Calculations on a (010)-oriented surface of ordered Hf0.5Ti0.5Si (space group Pmc2_1, #26) (10.3 Å thick layer) with PBE yield a surface energy of 2.34 J/m^2.
Calculations on a (11-20)-oriented surface of ordered Hg0.5Zn0.5Se0.5Te0.5 (space group P3m1, #156) (4.3 Å thick layer) with vdW-DF-cx (remark: doubtful: it includes the strain energy of another functional's geometry) yield a surface energy of 0.28 J/m^2.
Calculations on the (110) surface of AgCu (space group P4/nmm) (7.9 Å film) with r2SCAN yield a surface energy of 1.22 J/m^2.
Calculations on the (100) surface of NiZnAl2 (space group P21/m) (6.2 Å film) with MACE-MPA-0 (machine-learned potential) yield a surface energy of 1.10 J/m^2.
Calculations on a (100)-oriented surface of LAO (space group I4/mcm, #140) (8.1 Å thick layer) with MACE-MPA-0 (machine-learned potential) yield a surface energy of 1.13 J/m^2.
With RPBE, we obtain for the (110) surface of zinc-blende ZnS (space group F-43m) (5.8 Å film) (remark: doubtful: it includes the strain energy of another functional's geometry) a surface energy of 0.43 J/m^2.
Calculations on the (001) surface of AuBe (space group P213) (7.0 Å film) with r2SCAN yield a surface energy of 1.16 J/m^2.
With SevenNet-l3i5 (machine-learned potential), we obtain for a (0001)-oriented surface of beta-silicon nitride (4.4 Å thick layer) a surface energy of 2.78 J/m^2. In experiments on Si3N4 (phase not stated), the mean surface energy is 1.8 J/m² (powder, clean, not oxidised).
With SevenNet-l3i5 (machine-learned potential), we obtain for a (0001)-oriented surface of hcp iron (space group P6_3/mmc, #194) (9.6 Å thick layer) a surface energy of 1.86 J/m^2. Measurements on Fe (phase not stated) find a mean surface energy of 2.1 J/m² (generally measured just below melting point).
With PBEsol, we obtain for a (110)-oriented surface of TiPdSi2 (space group Pmc2_1, #26) (8.8 Å thick layer) a surface energy of 1.22 J/m^2.
Calculations on a (110)-oriented surface of aluminum nitride (space group F-43m, #216) (9.3 Å thick layer) with RPBE (remark: doubtful: it includes the strain energy of another functional's geometry) yield a surface energy of 2.12 J/m^2.
With PBE, we obtain for a (101)-oriented surface of Ca3Cu2O4Cl2 (space group I4/mmm, #139) (3.8 Å thick layer) a surface energy of 0.68 J/m^2.
With r²SCAN+SOC, we obtain for a (110)-oriented surface of IrCuAl2 (space group Cmme, #67) (8.7 Å thick layer) (remark: doubtful: it includes the strain energy of another functional's geometry) a surface energy of 1.78 J/m^2.
Calculations on the (10-10) surface of SiC (space group P63/mmc) (9.9 Å film) with non-SCC DFTB (tight binding) yield a surface energy of 1.44 J/m^2. In the lab, SiC (hexagonal, P63mc) shows a mean surface energy of 3 J/m².
Calculations on a (11-20)-oriented surface of YScAlN3 (space group P3m1, #156) (4.8 Å thick layer) with PET-OMAD-S (machine-learned potential) yield a surface energy of 2.49 J/m^2.
With PW91, we obtain for the (100) surface of TiVO4 (space group P-421m) (6.8 Å film) (remark: doubtful: it includes the strain energy of another functional's geometry) a surface energy of 0.72 J/m^2.
Calculations on a (010)-oriented surface of In2AlPSb2 (space group Cm, #8) (8.8 Å thick layer) with PBE+D3(BJ) (remark: doubtful: it includes the strain energy of another functional's geometry) yield a surface energy of 0.65 J/m^2.
With BLYP, we obtain for a (010)-oriented surface of Ca2PtZn (space group Amm2, #38) (8.5 Å thick layer) a surface energy of 0.77 J/m^2.
Calculations on the (11-20) surface of TiMoN2 (space group P-6m2) (4.3 Å film) with PBE (remark: doubtful: it includes the strain energy of another functional's geometry) yield a surface energy of 2.83 J/m^2.
Calculations on the (110) surface of Cs2Ni3Se4 (space group Fmmm) (8.1 Å film) with PBE yield a surface energy of 0.59 J/m^2.
Calculations on a (001)-oriented surface of LiAg2 (space group P2/m, #10) (20.2 Å thick layer) with r2SCAN yield a surface energy of 0.85 J/m^2.
Calculations on a (010)-oriented surface of GeSi2N4 (space group P2_1/m, #11) (5.9 Å thick layer) with LDA (remark: doubtful: it includes the strain energy of another functional's geometry) yield a surface energy of 2.73 J/m^2.
With PBEsol, we obtain for a (0001)-oriented surface of hcp palladium (space group P6_3/mmc, #194) (6.8 Å thick layer) a surface energy of 1.58 J/m^2. In the lab, Pd (fcc, Fm-3m) shows a mean surface energy of 2.1 J/m².
Calculations on a (100)-oriented surface of indium bismuthide (space group P4/nmm, #129) (9.7 Å thick layer) with PBEsol yield a surface energy of 0.50 J/m^2.
Calculations on the (001) surface of rock-salt NaF (space group Fm-3m) (13.9 Å film) with PET-MAD-S 1.6+D3(BJ) (machine-learned potential) yield a surface energy of 0.54 J/m^2.
With MEAM (force field), we obtain for the (110) surface of Ti3Pd5 (space group P4/mmm) (11.7 Å film) a surface energy of 2.01 J/m^2.
Calculations on a (100)-oriented surface of LaAu2Si2 (space group I4/mmm, #139) (8.8 Å thick layer) with r2SCAN (remark: doubtful: it includes the strain energy of another functional's geometry) yield a surface energy of 1.22 J/m^2.
With PET-OMat-S (machine-learned potential), we obtain for a (11-20)-oriented surface of CaZn2Sb2 (space group P-3m1, #164) (8.7 Å thick layer) a surface energy of 0.41 J/m^2.
Calculations on a (11-20)-oriented surface of diniobium carbide (space group P-3m1, #164) (7.8 Å thick layer) with PET-OMat-S (machine-learned potential) yield a surface energy of 2.87 J/m^2.
With SevenNet-l3i5 (machine-learned potential), we obtain for the (10-10) surface of PtTe2 (space group P-3m1) (7.0 Å film) a surface energy of 0.33 J/m^2.
Calculations on a (010)-oriented surface of ordered GeS0.25Se0.25Te0.5 (space group Cm, #8) (4.0 Å thick layer) with PBE (remark: doubtful: it includes the strain energy of another functional's geometry) yield a surface energy of 0.12 J/m^2.
Calculations on a (100)-oriented surface of TaNiAl2 (space group I-4m2, #119) (3.8 Å thick layer) with PET-OMat-S (machine-learned potential) yield a surface energy of 1.66 J/m^2.